triclinic V$_{3}$SeI$_{7}$ (P1, #1) / r2SCAN+U+rVV10 shifted to the HSE06 gap / refractive index at long wavelengths 2.65 / electronic permittivity 7.02 / refractive index at 589 nm 2.41 / birefringence at long wavelengths 0.381 / birefringence at 589 nm 0.379 / onset of direct absorption at 1 per μm 1.45 eV